Calculated properties

We ran ωB97M-V//r2SCAN+rVV10 on hydroxylated α-Al₂O₃(0001) (15.3 bridging OH per nm²) with adsorbed CF₃I (associative (non-dissociative) adsorption at 0.73 nm⁻²) (remark: not checked against measurements) and found that its energy of adsorption, negative when adsorption is favorable is -0.54 eV.
When Co(CH₂CHCH₂)(CO)₃/CoSi₂(110) with mixed Co/Si termination is calculated with r2SCAN+rVV10//rev-vdW-DF2 (remark: the same calculation in rev-vdW-DF2 missed its lab check), the Ead (negative = bound) is -0.64 eV and the formation energy referenced to solid Co and gas-phase CH₄, H₂O and H₂ is 9.78 eV.
When CH₂F₂/α-cristobalite SiO₂(101), single-silanol density 4.9 nm⁻² (associative (non-dissociative) adsorption at 0.61 nm⁻²) is calculated with r2SCAN+rVV10 (remark: this method missed its lab check), the energy of adsorption, negative when adsorption is favorable is -0.36 eV.
We ran rev-vdW-DF2//r2SCAN+rVV10 on XeF₂ on the Si(100)-(2×1):H surface, one H on every dimer atom (associative (non-dissociative) adsorption at 0.85 nm⁻²) (remark: not checked against measurements; at best metastable, as a reacted form is lower in r2SCAN+rVV10) and found that its energy of adsorption, negative when adsorption is favorable is -0.21 eV.
We ran RPBE//rev-vdW-DF2 on O2 adsorbed on Ru(0001) precovered with 5.9 O per nm² (1.02 nm² cell) (remark: the same calculation in rev-vdW-DF2 missed its lab check on clean surfaces) and found that its Ead (negative = bound) is -1.07 eV.
When Sc(N(CH3)2)3 adsorbed on Al/Sc-terminated Al3Sc(111) is calculated with RPBE//rev-vdW-DF2 (remark: the same calculation in rev-vdW-DF2 missed its lab check), the Ead (negative = bound) is -0.75 eV and the formation energy referenced to solid Sc and gas-phase CH₄, NH₃ and H₂ is 5.18 eV.
When Ru(EtCp)2 adsorbed on TiN(111), with a full layer of O in the places of the next N, and H on one O in three (associative (non-dissociative) adsorption at 0.62 nm⁻²) is calculated with r2SCAN+rVV10 (remark: not checked against measurements; an idealized termination), the energy of adsorption, negative when adsorption is favorable is -1.18 eV.
We ran rev-vdW-DF2//r2SCAN+rVV10 on AsH₃ on OH-terminated 4H-SiC(0001), all top-layer Si dangling bonds capped by OH (associative (non-dissociative) adsorption at 1.02 nm⁻²) (remark: not checked against measurements; an idealized termination) and found that its energy of adsorption, negative when adsorption is favorable is -0.18 eV.
When CoCp(CO)2 adsorbed on Ge(100)-(2×1), with one Cl on each dimer atom (associative (non-dissociative) adsorption at 0.78 nm⁻²) is calculated with ωB97M-V//r2SCAN+rVV10 (remark: not checked against measurements), the energy of adsorption, negative when adsorption is favorable is -0.44 eV.
When further I atom added to Rh(111) with an existing I coverage of 6.0 atoms nm⁻² (1.01 nm² surface supercell) is calculated with optB88-vdW//rev-vdW-DF2 (remark: the same calculation in rev-vdW-DF2 missed its lab check on clean surfaces), the Ead (negative = bound) is -2.30 eV and the ΔΔE_ads vs. clean surface (positive = weaker binding) is 1.01 eV.
We ran optB88-vdW//rev-vdW-DF2 on MoI₃ adsorbed on the Mo(111) surface (remark: the same calculation in rev-vdW-DF2 missed its lab check) and found that its Ead (negative = bound) is -8.28 eV and its ΔEf (vs. Mo(s), HI(g), H₂(g)) is -7.69 eV.
We ran RPBE//rev-vdW-DF2 on IrF₆ adsorbed on the Ir(111) surface (remark: the same calculation in rev-vdW-DF2 missed its lab check) and found that its Ead (negative = bound) is -1.21 eV and its ΔEf (vs. Ir(s), HF(g), H₂(g)) is 4.75 eV.
We ran r2SCAN+rVV10 on HexSH adsorbed on hydroxylated monoclinic ZrO2(-111), with 4.5 bridging OH per nm² (associative (non-dissociative) adsorption at 0.75 nm⁻²) (remark: not checked against measurements; at best metastable, as a reacted form is lower in r2SCAN+rVV10) and found that its energy of adsorption, negative when adsorption is favorable is -1.24 eV.
We ran rev-vdW-DF2//r2SCAN+rVV10 on N₂O adsorbate on a fluorinated m-HfO₂(1̄11) slab, 18.3 F atoms/nm² (associative (non-dissociative) adsorption at 0.76 nm⁻²) (remark: not checked against measurements; the surface is metastable, as it has a lower form) and found that its energy of adsorption, negative when adsorption is favorable is -0.21 eV.
We ran r2SCAN+rVV10 on acetylacetone (enol) adsorbed on fluorinated rutile TiO2(110), with 5.2 terminal F and 5.2 bridging F per nm² (coverage 0.87 per nm², intact) (remark: not checked against measurements; the gap nearly closes, so it's sensitive to the cell and method; depends on the slab's thickness; the surface is metastable, as it has a lower form) and found that its energy of adsorption, negative when adsorption is favorable is -0.57 eV.
We ran rev-vdW-DF2//r2SCAN+rVV10 on SiH3(NMe2) adsorbed on β-Si3N4(0001) with 6.0 NH2 and 6.0 NH per nm² (coverage 0.67 per nm², intact) (remark: not checked against measurements) and found that its energy of adsorption, negative when adsorption is favorable is -0.37 eV.